{"formula": "melt-quenched amorphous InGaZnO4 (quench rate 270 K/ps)", "case": "Zn atom (bonded to 4 O; 2.13 Å from the defect) at interstitial H (charge -1; as a hydroxyl; nearest metals Zn at 2.1 Å, Ga at 2.3 Å, Ga at 2.5 Å, In at 2.9 Å and In at 3.2 Å)", "xc": "r2SCAN", "remark": "such values missed their lab check; a learned potential made the glass; metals trap two of the electrons, and in HSE06 such forms are almost never as stable as charge +1; includes a lasting rearrangement of the glass", "⁶⁷Zn quadrupole coupling constant (C_Q) [MHz]": 25.9, "η (EFG)": 0.65}
{"formula": "an adlayer of TiCp on Al-terminated Al3Ti(110)", "case": "1.87 nm² cell", "xc": "optB88-vdW//rev-vdW-DF2", "remark": "not checked against measurements", "average formation energy per adsorbate at a coverage of 0.5 nm⁻², relative to bulk Ti and gas-phase CH4 and H2 [eV]": 3.90, "average formation energy per adsorbate at a coverage of 1.1 nm⁻², relative to bulk Ti and gas-phase CH4 and H2 [eV]": 3.87, "average formation energy per adsorbate at a coverage of 2.1 nm⁻², relative to bulk Ti and gas-phase CH4 and H2 [eV]": 3.87, "average formation energy per adsorbate at a coverage of 2.7 nm⁻², relative to bulk Ti and gas-phase CH4 and H2 [eV]": 3.95, "average formation energy per adsorbate at a coverage of 3.2 nm⁻², relative to bulk Ti and gas-phase CH4 and H2 [eV]": 4.01}
{"formula": "Co(0001) (clean surface)", "case": "ordered monolayer of the alkyne C10H18 (R-C≡CH → RCC* + ½ H2, R = octyl), areal density 4.76 nm⁻², 1-molecule supercell", "xc": "BEEF-vdW on rev-vdW-DF2 geometries", "remark": "not checked against measurements", "ΔE_rxn per molecule (vs uncoated surface + gas, negative if favourable) [eV]": -1.72, "work function of the unfunctionalized surface [eV]": 5.14}
{"formula": "gas-phase reaction PdCp(allyl) → PdCp + allyl", "xc": "CCSD(T)//PBE0-D3(BJ)", "remark": "not checked against measurements; a structure keeps a stray imaginary mode; the program warned about an electronic state", "enthalpy of bond dissociation at 298 K [kJ/mol]": 330.4}
{"formula": "aqueous cleavage of the Si-N bond of Si(NH2)2-NH in the ring Si(NH2)2NH(SiH2NH) (a cluster model of silicon nitride) by F⁻", "case": "associative attack at 1 molar etchant, with 3 more water molecules included explicitly", "xc": "DLPNO-CCSD(T)/CBS//B3LYP-D4 plus ωB97M-V/SMD solvation", "remark": "this method missed its lab check; the change with temperature is unreliable; ωB97M-V's Si-N barriers are far below those from measured etch rates", "log10 of the pseudo-first-order Eyring rate constant per bond in s⁻¹ at 80 °C and 1 mol/L etchant": 2.0}
{"formula": "monoclinic ZrO2", "case": "C–C complex (C_O–C_O), charge +4, at a 3-fold site of O, C1 symmetry, local vibrational mode: the 2nd highest of 3", "xc": "r2SCAN", "remark": "its lab check passed, but had no case like this", "harmonic frequency ω [1/cm]": 1056, "wavenumber ν̃ in the harmonic approximation with both defect C atoms labelled with C-13 instead of C-12 [1/cm]": 1026}
{"formula": "Sigma 3 (22-1)/(001)[1-10] asymmetrical tilt GB in TiC with the NaCl structure", "xc": "PBEsol", "remark": "not checked against measurements", "interfacial work of separation [J/m^2]": 3.56}
{"formula": "CO2 over fluorinated β-Ga2O3(010) bearing F at 2.9 nm⁻² in terminal and 8.7 nm⁻² in bridging sites", "case": "intact molecule, surface coverage 0.73 nm^-2", "xc": "HSE06-D3//r2SCAN+rVV10", "remark": "not checked against measurements; the surface is metastable, as it has a lower form", "E_ads (negative for stable adsorption) [eV]": -0.53}
{"formula": "amorphous In-Zn oxide (In:Zn = 5:1)", "case": "O atom (bonded to 4 In; 3.11 Å from the defect) at an O vacancy (charge +2; the missing O was bonded to 3 In and 1 Zn; nearest metals Zn at 2.5 Å, In at 2.6 Å, In at 2.7 Å, In at 2.7 Å and In at 3.0 Å)", "xc": "r2SCAN", "remark": "such values missed their lab check; a learned potential made the glass", "¹⁷O C_Q [MHz]": 1.34, "η (EFG)": 0.80}
{"formula": "bare (110) face of tungsten", "case": "tricarbonyl(cycloheptatriene)molybdenum adsorbed on a full inhibitor layer of 3-hexyne (bound by hexyne → C6H9* + ½ H2; 3.4 per nm²), less one molecule per cell,, 1.48 nm² periodic slab, gas held at 10 Pa", "xc": "transition-state theory on optB88-vdW//r2SCAN+rVV10", "remark": "not checked against measurements; it binds more strongly between the inhibitors; with estimated vibrations", "base-10 logarithm of the equilibrium fractional coverage of the intact adsorbate at 250 °C, without reactions": -7.6}
{"formula": "otherwise H-saturated Si(001)(2×1)", "case": "reaction I* + H* → HI(g) (recombinative desorption) at neighbouring atoms of two dimers in one row (Ge-I and Ge-H), 2.36 nm² surface cell", "xc": "rev-vdW-DF2//r2SCAN+rVV10", "remark": "not checked against measurements", "ΔE_rxn (separated products) [eV]": 2.55}
{"formula": "clean α-Al2O3(0001) surface", "case": "Cl atom (bonded to Al of the surface; Cl-surface Al 2.13 Å) of the adsorbed product of the step HfCl3* → HfCl2* + Cl* (earlier: HfCl4 dissociates at its bond to Cl), surface concentration Γ = 0.73 nm⁻²", "xc": "HSE06 ΔSCF on r2SCAN+rVV10 geometries", "remark": "not checked against measurements; the product may have lower forms", "ΔBE(Cl 2p3/2) vs. Cl bonded to Hf in HfCl4(g) [eV]": -3.08}
{"formula": "TiO2 (rutile)", "case": "(100) film at +0.5% biaxial strain, space group Pnnm, the ideal rutile cell's axes", "xc": "PBEsol on r2SCAN+rVV10 geometries", "remark": "this method missed its lab check", "aa component of the electronic dielectric tensor": 7.40, "high-frequency relative permittivity ε_∞ in the b direction": 7.49, "c-axis electronic dielectric constant": 8.88}
{"formula": "aqueous-phase H2O2 oxidation of the Si(OH)3-SiH3 cluster model of Si at its Si-Si bond", "case": "microsolvated by 3 additional H2O, c(etchant) = 1 mol/L, oxidation in multiple steps", "xc": "DLPNO-CCSD(T)/CBS//B3LYP-D4 plus ωB97M-V/SMD solvation", "remark": "this method missed its lab check; in ωB97M-V/SMD it lies below a neighboring minimum, so is no barrier from that side", "Gibbs energy of activation for TS1 measured from the separated reactants (Si-O formation and H transfer, 25 °C) [kJ/mol]": 81.3, "relative Gibbs energy of TS2 (hydrogen transfer, 25 °C, separated reactants as zero) [kJ/mol]": 74.0}
{"formula": "dehydrated amorphous SiO2 with 1.4 free OH groups per nm² and strained, exposed Si atoms", "case": "reaction Ru(tmm)(CO)3 → Ru(tmm)(CO)2* + CO (Ru(tmm)(CO)3 = tricarbonyl(trimethylenemethane)ruthenium) at a full inhibitor layer of aniline (bound by aniline → C6H6N* + H*; 1.4 per nm²), less one molecule per cell,, 1.45 nm² periodic slab, gas held at 10 Pa", "xc": "transition-state theory on r2SCAN+rVV10", "remark": "not checked against measurements; an unconfirmed saddle; one patch of a glass that a learned potential made; the slab has a lower form; with estimated vibrations", "log10 of the frequency factor for reaction of the adsorbed molecule in s⁻¹ at 250 °C": 12.6, "log10 of the forward rate constant from the adsorbed state (s⁻¹) at 250 °C": -4.3}
{"formula": "Si(100)(2×1) with 0.5 ML OH and 0.5 ML H paired on each dimer, with OH confined to one side of the row", "case": "C atom (in C6H16HfN2; bonded to 3 H and N; one of 2 alike) of the adsorbed product of the step O-H* + O-Hf(NEtMe)3* → (O)2Hf(NEtMe)2* + HNEtMe (earlier: Hf(NEtMe)4 binds at O-H and loses NEtMe as HNEtMe), surface concentration Γ = 0.85 nm⁻²", "xc": "r2SCAN on r2SCAN+rVV10 geometries", "remark": "the product may have lower forms", "Bader charge on C in the ground state [e]": 0.42, "final-state Bader charge of C, including the core-hole charge [e]": -0.75, "Bader electrons gained by the adsorbate upon core-hole creation (overestimates the charge transfer)": 0.14, "range (max − min) of C 1s shifts over like atoms in the initial-state approximation [eV]": 0.20}